Computed values

DFT-r2SCAN gives WTi2VS8 (Cmm2) a density of states within about 0.4 eV of the Fermi level of 0.603 states/eV per atom.

DFT-PBE gives TiWAl₂Co₂ (C222₁) a density of states within about 0.4 eV of the Fermi level of 1.111 states/eV per atom, a spin polarisation near the Fermi level of -0.39 %, a largest spin moment on one atom of 0.091 μB and an energy relative to the Imm2 order of -16.73 meV/atom.